Compound  Space group  Theory  Remark  Formation energy per atom [eV per atom]  measured
alpha-MgCl2  -  RPA@r2SCAN  -  -2.19  formation enthalpy -642 kJ/mol, or -2.22 eV/atom (standard enthalpy, from Born-Haber cycle data)
hexagonal Ga3Pd2Ca  P6/mmm  BEEF-vdW  -  -0.61  -
Pd2Si  P4/nmm  rSCAN  -  -0.61  Pd2Si (P-62m): formation enthalpy -240.2 kJ/mol
orthorhombic Cd3STe2  Imm2  AM05  -  -0.44  -
orthorhombic V3ScO4Cl4  Fmm2  r2SCAN+D3(BJ)  -  -2.49  -
cubic double perovskite NbAlSr2O6  -  r2SCAN+D3(BJ)-ATM  -  -3.34  -
tetragonal SnPtPd2  P4/mmm  vdW-DF2  -  -0.31  -
Sr4ZnCdBi4  Cm  SevenNet-l3i5+D3(BJ) (machine-learned potential)  doubtful: it relaxed to a cell whose proportions differ from the given one's by over 8%  -0.69  -
cubic SnZnAuRu  F-43m  OFR2  -  0.12  -
tetragonal InY2La  P4/mmm  r²SCAN  -  -0.32  -
trigonal TlMgO6Br  P312  r²SCAN  doubtful  -0.58  -
tetragonal Fe4Cr  I4/mmm  GGA-PBEsol  -  0.04  -